## Mo-Re compound Mo3Re5 (space group P4/mmm, no. 123)
MVS results
density of states within about 0.2 eV of the Fermi level: 0.819 states/eV per atom

## Ti3SiO (space group Cmcm, no. 63)
MS-B86bl results
density of states within about 0.2 eV of the Fermi level: 0.403 states/eV per atom

## Sc3Zr3MnSb2 (space group P-62m), at 2 GPa
vdW-DF2 results
density of states within about 0.2 eV of the Fermi level: 1.297 states/eV per atom

## manganese germanide Mn3Ge (space group Pm-3m, no. 221), [001] axis strained uniaxially by -3%
WC results
density of states within about 0.2 eV of the Fermi level: 1.100 states/eV per atom
mean Fermi velocity: 1.924 10⁵ m/s
spin polarisation near the Fermi level: 59.06 %
largest spin moment on one atom: 1.651 μB
magnetocrystalline anisotropy (positive for an easy axis): 0.074 meV/atom
magnetocrystalline anisotropy per volume (positive for an easy axis): 1.007 MJ/m³
experimental value: unstrained Mn3Ge (D0_22, I4/mmm): magnetic anisotropy constant 0.91 MJ/m³ (298 K); unstrained Mn3Ge (hexagonal, P63/mmc): ordered moment 2 μB (for Mn, neutron diffraction)

## Ta-Mo compound Ta2Mo5 (space group R-3m, no. 166), +2% (10-10) biaxial strain
r²SCAN results
density of states within about 0.2 eV of the Fermi level: 0.440 states/eV per atom
energy relative to the unstrained cell: 15.20 meV/atom
mean in-plane stress, positive in tension: 7.630 GPa

## gold copper gallium sulfide AuCu2GaS4 (space group I-42m, no. 121), under biaxial strain of +2% in the (001) plane, other dimensions fixed
r²SCAN results
density of states within about 0.2 eV of the Fermi level: 0.669 states/eV per atom
energy relative to the unstrained cell: 7.792 meV/atom
mean in-plane stress, positive in tension: 3.308 GPa

## Mo2TaS3Se3 (space group Cm, no. 8)
r²SCAN+rVV10 results
density of states within about 0.2 eV of the Fermi level: 0.291 states/eV per atom

## CuCaOSe (space group P4/nmm, no. 129), at the lattice parameters of CaCuOTe
GGA-PBEsol results
remark: doubtful
density of states within about 0.2 eV of the Fermi level: 0.925 states/eV per atom

## ZrSnSe2Te2 (space group Cm, no. 8), under biaxial strain of -3.6% in the (100) plane, other dimensions fixed
r²SCAN+D3(BJ) results
density of states within about 0.2 eV of the Fermi level: 0.237 states/eV per atom
energy relative to the unstrained cell: 27.72 meV/atom
mean in-plane stress, positive in tension: -4.433 GPa

## Y-Ru-Al-Sn compound YRu3AlSn (space group P-6m2, no. 187)
revTPSS results
remark: doubtful
density of states within about 0.2 eV of the Fermi level: 1.217 states/eV per atom

## NaRuO3 (space group P21/m)
DFT-LDA results
density of states within about 0.2 eV of the Fermi level: 0.626 states/eV per atom
largest spin moment on one atom: 0.018 μB

## lanthanum iridium nickel phosphide La2Ir3NiP4 (space group P-4m2, no. 115)
GGA-PBEsol results
density of states within about 0.2 eV of the Fermi level: 0.567 states/eV per atom

## PbGe3Se6 (space group Pm), +4.5% shear strain between [100] and [010]
rev-vdW-DF2 results
remark: doubtful: it relaxed to a cell whose proportions differ from the given one's by over 8%
density of states within about 0.2 eV of the Fermi level: 0.416 states/eV per atom
energy relative to the unstrained cell: 2.583 meV/atom
shear stress: 0.837 GPa

## Ni-Cu-Al compound NiCu6Al (space group P4/mmm, no. 123)
HSE results
density of states within about 0.2 eV of the Fermi level: 0.300 states/eV per atom

## BaMgIn3 (space group I-4m2), at 2 GPa
GGA-PBEsol results
density of states within about 0.2 eV of the Fermi level: 0.309 states/eV per atom

## Rh4Ni3 (space group Cm)
GGA-PBEsol results
density of states within about 0.2 eV of the Fermi level: 1.605 states/eV per atom
spin polarisation near the Fermi level: -10.34 %
largest spin moment on one atom: 0.519 μB

## SnY4SbS2 (space group P2/m, no. 10), -0.8% (010) biaxial strain
HSE results
density of states within about 0.2 eV of the Fermi level: 0.261 states/eV per atom
energy relative to the unstrained cell: 1.358 meV/atom
mean in-plane stress, positive in tension: -1.103 GPa

## Cr2Co (space group Fd-3m), on the lattice of Cr2Ru
OFR2 results
density of states within about 0.2 eV of the Fermi level: 0.988 states/eV per atom
spin polarisation near the Fermi level: 2.40 %
largest spin moment on one atom: 0.959 μB

## GeSnC (space group P-3m1)
rSCAN results
density of states within about 0.2 eV of the Fermi level: 0.109 states/eV per atom

## Fe-Pt compound Fe5Pt3 (space group P4/mmm, no. 123)
r²SCAN results
density of states within about 0.2 eV of the Fermi level: 0.785 states/eV per atom
spin polarisation near the Fermi level: -67.15 %
largest spin moment on one atom: 3.083 μB

## chromium boride Cr2B3 (space group Cmcm, no. 63)
BEEF-vdW results
density of states within about 0.2 eV of the Fermi level: 0.670 states/eV per atom

## L12 Pd3Fe (space group Pm-3m, no. 221), under an applied pressure of 2.5 GPa
r²SCAN+SOC results
density of states within about 0.2 eV of the Fermi level: 0.595 states/eV per atom
largest spin moment on one atom: 3.492 μB
largest orbital moment on one atom, in size: 0.060 μB
experimental value: Pd3Fe (Cu3Au type, Pm-3m) at ambient pressure: ordered moment 2.86 μB (for Fe)

## titanium lead nitride Ti2PbN (space group R-3m, no. 166)
r²SCAN+SOC results
density of states within about 0.2 eV of the Fermi level: 0.549 states/eV per atom
mean Fermi velocity: 4.532 10⁵ m/s

## bcc elemental iron (space group Im-3m, no. 229), +1% (110) biaxial strain
OFR2 results
density of states within about 0.2 eV of the Fermi level: 0.900 states/eV per atom
mean Fermi velocity: 4.088 10⁵ m/s
spin polarisation near the Fermi level: 48.42 %
largest spin moment on one atom: 2.190 μB
energy relative to the unstrained cell: 1.839 meV/atom
mean in-plane stress, positive in tension: 3.314 GPa
experimental value: unstrained Fe (bcc, Im-3m): ordered moment 2.2 μB (for Fe, 0 K, neutron diffraction)